Calculated properties

orthorhombic Fe2Pt3Ni3 (No. 47) was studied in DFT (PBEsol), where its formation energy equals -0.2 eV/atom.

Within r2SCAN meta-GGA, cubic PtCu (No. 221) is found to have a formation energy of -0.1 eV/atom.

cubic NiHgF3 (No. 221) (spins ferromagnetic) was studied in DFT (PBEsol), where its volume equals 13 Å³/atom.

Within PW91, orthorhombic Y3NbO7 (No. 65) is found to have a hole mass (harmonic mean over directions) of 1.519 m_e.